Calculated properties

Calculations on a shorted capacitor of tetragonal (P42/nmc) ZrO2 (100) between RuAl(110) electrodes (8 cation planes thick, clamped to the polar phase's lattice, pseudocubic indices, fourfold axis in the plane along the polar phase's long axis, CsCl-type RuAl strained to fit the film, abrupt single-domain model) with LDA on r2SCAN+rVV10 geometries (remark: not checked against measurements) yield an energy relative to the same capacitor with the film in the polar phase of 19 meV per formula unit and a two-interface and field contribution to the energy versus the polar capacitor of -0.13 J m⁻².